{"formula": "a-HfO2 (6.7 OH/nm²)", "case": "reaction O-H* + HfCpCl3 → O-Hf(C5H5)Cl2* + HCl (HfCpCl3 = trichloro(cyclopentadienyl)hafnium) at a full inhibitor layer of acetic acid (bound by AcOH + OH* → C2H3O2* + H2O; 6.7 per nm²), less one molecule per cell,, 1.19 nm² supercell, gas pressure 10 Pa", "xc": "transition-state theory on HSE06-D3(BJ)//r2SCAN+rVV10", "remark": "not checked against measurements; a surface atom is drawn up, over an unknown barrier; from a constrained structure, not a true saddle; one patch of a glass that a learned potential made; with estimated vibrations", "log10 of the rate constant of the reaction from the adsorbed state in s⁻¹ (250 °C)": -12.5}
{"formula": "bare TiN(100) slab", "case": "RuO4 adsorbed on a full inhibitor layer of methanesulfonic acid (bound by MeSO3H → CH3SO3* + ½ H2; 5.6 per nm²), less one molecule per cell,, 1.78 nm² supercell, gas pressure 10 Pa", "xc": "transition-state theory on optB88-vdW//r2SCAN+rVV10", "remark": "not checked against measurements; with estimated vibrations", "log10 of the equilibrium fractional coverage by the intact molecule, ignoring reactions (250 °C)": 0.0}